Computed values

Task: estimate the PBEsol result for Ca3NSb (Pm-3m) (-3% biaxial strain in the (111) plane, other dimensions held).
Answer: strain energy 22.01 meV atom⁻¹ and average in-plane normal stress (+ tensile, − compressive) -5.517 GPa

Q: What does PBEsol give for hexagonal La2O3 (P-3m1) (-1% uniaxial strain along [11-20])?
A: The strain energy is 0.495 meV atom⁻¹ and the stress along the uniaxial loading direction (positive for tension) is -0.956 GPa.

Q: What does PBEsol give for delafossite CuGaO2 (R-3m) (-1.2% biaxial strain in the (0001) plane)?
A: The strain energy is 3.055 meV atom⁻¹ and the average in-plane normal stress (+ tensile, − compressive) is -3.619 GPa.

Q: What does PBEsol give for Na3OCl (Pm-3m) (+1.5% biaxial strain in the (001) plane)?
A: The strain energy is 1.952 meV atom⁻¹ and the average in-plane normal stress (+ tensile, − compressive) is 1.188 GPa.

Task: estimate the GFN1-xTB (tight binding) result for B3N2P (I-4m2, no. 119) (-2% biaxial strain parallel to (100)).
Answer: strain energy 14.12 meV atom⁻¹ and average in-plane normal stress (+ tensile, − compressive) -14.95 GPa

Task: estimate the PBEsol+D3 result for Li2CaGeO4 (I-42m, no. 121) (+4.5% biaxial strain parallel to (001)).
Answer: strain energy 22.54 meV atom⁻¹ and average in-plane normal stress (+ tensile, − compressive) 7.051 GPa

Task: estimate the PET-MAD-S 1.6 (machine-learned potential) result for B2 RuGa (Pm-3m) (-1% biaxial strain in the (110) plane).
Answer: strain energy 2.635 meV atom⁻¹ and average in-plane normal stress (+ tensile, − compressive) -3.250 GPa

Task: estimate the MACE-MPA-0+D3(BJ) (machine-learned potential) result for orthorhombic SiS2 (Ibam) (+1.2% uniaxial strain along [100]).
Answer: strain energy 0.088 meV atom⁻¹ and stress along the uniaxial loading direction (positive for tension) 0.093 GPa

Q: What does PBE give for rhombohedral BaTiO3 (R3m) (+3% uniaxial strain along [0001])?
A: The strain energy is 6.701 meV atom⁻¹ and the stress along the uniaxial loading direction (positive for tension) is 5.085 GPa.

Q: What does PBEsol give for AlBN2 (R3m, no. 160) (uniaxially strained by +1% along [0001])?
A: The strain energy is 1.560 meV atom⁻¹ and the stress along the uniaxial loading direction (positive for tension) is 6.314 GPa.

Task: estimate the r2SCAN result for ScGaN2 (P3m1, no. 156) (-2% biaxial strain parallel to (0001)).
Answer: strain energy 8.306 meV atom⁻¹ and average in-plane normal stress (+ tensile, − compressive) -5.474 GPa

Q: What does bond-order (force field) give for ZnTe (-1.5% biaxial strain parallel to (110))?
A: The strain energy is 3.547 meV atom⁻¹ and the average in-plane normal stress (+ tensile, − compressive) is -1.378 GPa.

Task: estimate the PBE+D3 result for GaAs ([110], [001] shear strain component = +0.75%).
Answer: strain energy 0.232 meV atom⁻¹ and shear stress component 0.420 GPa

Task: estimate the PBEsol result for C (Fd-3m, no. 227) (+1% biaxial strain parallel to (001)).
Answer: strain energy 3.902 meV atom⁻¹ and average in-plane normal stress (+ tensile, − compressive) 11.30 GPa

Q: What does PET-OMat-S (machine-learned potential) give for Li3As (P63/mmc) (+3% uniaxial strain along [0001])?
A: The strain energy is 3.913 meV atom⁻¹ and the stress along the uniaxial loading direction (positive for tension) is 2.427 GPa.

Task: estimate the PBEsol result for rock-salt NaCl (Fm-3m) (+1.6% uniaxial strain along [110], other dimensions held).
Answer: strain energy 0.394 meV atom⁻¹ and stress along the uniaxial loading direction (positive for tension) 0.706 GPa

Q: What does PBEsol give for wurtzite ZnS (uniaxial strain ∥ [0001]: +1%, transverse dimensions constant)?
A: The strain energy is 0.471 meV atom⁻¹ and the stress along the uniaxial loading direction (positive for tension) is 1.453 GPa.

Q: What does optB88-vdW give for PtS (P42/mmc) (-0.5% uniaxial strain along [001])?
A: The strain energy is 0.275 meV atom⁻¹ and the stress along the uniaxial loading direction (positive for tension) is -0.898 GPa.

Q: What does PBEsol give for rorisite (CaFCl) (P4/nmm) (+3% biaxial strain in the (001) plane)?
A: The strain energy is 6.635 meV atom⁻¹ and the average in-plane normal stress (+ tensile, − compressive) is 2.200 GPa.

Q: What does LDA give for MgZnO2 (R-3m, no. 166) (+1.5% biaxial strain parallel to (0001))?
A: The strain energy is 4.593 meV atom⁻¹ and the average in-plane normal stress (+ tensile, − compressive) is 5.510 GPa.

Q: What does PET-OMat-S (machine-learned potential) give for c-BN (uniaxial strain ∥ [110]: +2.4%, transverse dimensions constant)?
A: The strain energy is 8.504 meV atom⁻¹ and the stress along the uniaxial loading direction (positive for tension) is 19.23 GPa.

Q: What does MEAM (force field) give for hexagonal close-packed Y (+1.5% biaxial strain parallel to (11-20))?
A: The strain energy is 3.802 meV atom⁻¹ and the average in-plane normal stress (+ tensile, − compressive) is 1.212 GPa.

Task: estimate the GFN1-xTB (tight binding) result for CuAu-ordered InGaP2 (+3% biaxial strain parallel to (001)).
Answer: strain energy 12.06 meV atom⁻¹ and average in-plane normal stress (+ tensile, − compressive) 2.594 GPa

Q: What does PBEsol give for zinc-blende BP (F-43m, no. 216) (uniaxial strain ∥ [111]: +1.5%, transverse dimensions constant)?
A: The strain energy is 2.947 meV atom⁻¹ and the stress along the uniaxial loading direction (positive for tension) is 6.087 GPa.

Q: What does PBEsol give for AlBNP (P3m1, no. 156) (+0.8% biaxial strain parallel to (0001))?
A: The strain energy is 1.883 meV atom⁻¹ and the average in-plane normal stress (+ tensile, − compressive) is 3.373 GPa.

Task: estimate the PBE+D4 result for MgO ([001], [110] shear strain component = +2.25%).
Answer: strain energy 2.183 meV atom⁻¹ and shear stress component 3.312 GPa

Task: estimate the PBEsol+D3(BJ) result for zinc-blende AlP (F-43m, no. 216) ([110], [001] shear strain component = +1.2%).
Answer: strain energy 0.542 meV atom⁻¹ and shear stress component 0.722 GPa

Q: What does PET-OMat-S (machine-learned potential) give for AuCu I (+1.5% (001) biaxial strain, out-of-plane dimension fixed)?
A: The strain energy is 5.630 meV atom⁻¹ and the average in-plane normal stress (+ tensile, − compressive) is 3.878 GPa.

Q: What does LDA give for half-Heusler LiZnAs (-2% biaxial strain parallel to (001))?
A: The strain energy is 5.728 meV atom⁻¹ and the average in-plane normal stress (+ tensile, − compressive) is -2.833 GPa.

Q: What does PET-MAD-S 1.6 (machine-learned potential) give for LiScS2 (R-3m) (+2.25% uniaxial strain along [1-100])?
A: The strain energy is 3.380 meV atom⁻¹ and the stress along the uniaxial loading direction (positive for tension) is 2.663 GPa.

Q: What does PBEsol give for ZnSe (+2.4% (001) biaxial strain, out-of-plane dimension fixed)?
A: The strain energy is 10.19 meV atom⁻¹ and the average in-plane normal stress (+ tensile, − compressive) is 3.062 GPa.

Task: estimate the LDA result for CdCl2-type CdBr2 (uniaxially strained by +3% along [11-20]).
Answer: strain energy 3.033 meV atom⁻¹ and stress along the uniaxial loading direction (positive for tension) 1.223 GPa